DFT-PBEsol gives CuHg2InSe4 in I-4 (+0.5% biaxial strain in the (001) plane) a strain energy E_s of 0.192 meV/atom and a mean in-plane stress σ_∥ (positive = tensile) of 0.237 GPa.

DFT-PBEsol predicts that lead cadmium tin telluride (Pb2CdSnTe4) in R3m (+1% strain applied along the [0001] axis) has a strain energy E_s of 0.377 meV/atom and a uniaxial stress (tension positive) of 0.392 GPa.

DFT-PBEsol gives BeZnO2 in I-42d (+0.5% biaxial strain in the (100) plane) a strain energy E_s of 0.181 meV/atom and a mean in-plane stress σ_∥ (positive = tensile) of 1.093 GPa.

MACE-MPA-0+D3(BJ) (machine-learned potential) gives titanium nitride bromide in R-3m (-2% strain applied along the [11-20] axis) a strain energy E_s of 2.127 meV/atom and a uniaxial stress (tension positive) of -2.066 GPa.